Calculated properties

monoclinic Sn3Ge4Si3 (No. 8) by vdW-DF-C09 -> formation energy 0.10 eV/atom
hexagonal Zn2TeSe (No. 187) by SevenNet-l3i5 (machine-learned potential) -> formation energy -0.37 eV/atom
cubic Hf3ZrCo2 (No. 227) by DFT (PBE) -> formation energy -0.28 eV/atom
Pb2HfTiO6 (R3m) by DFT (PBE) (remark: doubtful: it includes the strain energy of another functional's geometry) -> formation energy -2.44 eV/atom
GeHfO4 (P-3m1), P3m1 order with 38% unlike pairs by SevenNet-0 (machine-learned potential) -> formation energy -2.43 eV/atom
enargite-type copper thiophosphate by PET-OMAD-S (machine-learned potential) -> formation energy -0.33 eV/atom
tetragonal HfCd (No. 129) by MACE-MPA-0 (machine-learned potential) -> formation energy -0.10 eV/atom
trigonal PbCdSe2 (No. 156) by r2SCAN+rVV10 (remark: doubtful: it includes the strain energy of another functional's geometry) -> formation energy -0.52 eV/atom
trigonal Mn3Co6In2Sb (No. 164) by DFT (PBEsol) (remark: doubtful: it includes the strain energy of another functional's geometry) -> formation energy 0.00 eV/atom
tetragonal HfZr2SiO8 (No. 115) by MACE-MPA-0+D3(BJ) (machine-learned potential) -> formation energy -3.16 eV/atom
tetragonal Ba2PbTiO6 (No. 123) by DFT (PBE) -> formation energy -2.35 eV/atom
tetragonal lanthanum niobate (No. 115) by PW91 (remark: doubtful: it includes the strain energy of another functional's geometry) -> formation energy -2.84 eV/atom
trigonal TaSiC2 (No. 156), P3m1 order with 25% unlike pairs by TPSS (remark: doubtful: it includes the strain energy of another functional's geometry) -> formation energy -0.05 eV/atom
orthorhombic HfWO4 (No. 47) by DFT-LDA (remark: doubtful: it includes the strain energy of another functional's geometry) -> formation energy -3.00 eV/atom
BaSrTa2O6 (Amm2) by DFT (PBEsol) -> formation energy -2.78 eV/atom
AgBS2 (Pmc21) by rev-vdW-DF2 -> formation energy -0.25 eV/atom
ScTiN2 (Pmmn) by PET-OMat-S (machine-learned potential) -> formation energy -1.87 eV/atom
trigonal MoTiC2 (No. 156) by DFT-LDA (remark: doubtful: it includes the strain energy of another functional's geometry) -> formation energy -0.09 eV/atom
rhombohedral PtNiSTe (No. 160) by DFT-LDA (remark: doubtful: it includes the strain energy of another functional's geometry) -> formation energy -0.19 eV/atom
monoclinic In4GeO8 (No. 12) by revPBE (remark: doubtful: it includes the strain energy of another functional's geometry) -> formation energy -1.33 eV/atom
rhombohedral Hg5S3Se2 (No. 160) by DFT (PBE) -> formation energy -0.15 eV/atom
ScAlSiO (R-3m) by DFT (PBEsol) -> formation energy -1.46 eV/atom
Ge2BiSbTe5 (R3m) by PET-OMAD-S (machine-learned potential) (remark: doubtful: it includes the strain energy of another functional's geometry) -> formation energy -0.12 eV/atom
Mo4SSeTe6 (Pm) by r2SCAN+rVV10 (remark: doubtful: it includes the strain energy of another functional's geometry) -> formation energy -0.43 eV/atom
rhombohedral CuPb4Se4S4 (No. 160) by RPBE -> formation energy -0.07 eV/atom
tetragonal Sr2TiPbO6 (No. 87) by DFT (PBEsol) -> formation energy -2.52 eV/atom
tetragonal lithium orthotantalate (No. 139) by SevenNet-0 (machine-learned potential) -> formation energy -2.48 eV/atom
rhombohedral MgCuSnGeO6 (No. 146) by DFT-LDA (remark: doubtful: it includes the strain energy of another functional's geometry) -> formation energy -1.81 eV/atom
orthorhombic Na3Li2VO4 (No. 31) by PBE+U -> formation energy -1.92 eV/atom
rhombohedral Cs6OCl4 (No. 167) by DFT-LDA -> formation energy -2.12 eV/atom
monoclinic Mg2CdZnO4 (No. 6) by PBEsol+D3 (remark: doubtful: it includes the strain energy of another functional's geometry) -> formation energy -2.00 eV/atom
orthorhombic Ge7Si (No. 31) by DFT (PBEsol) -> formation energy 0.02 eV/atom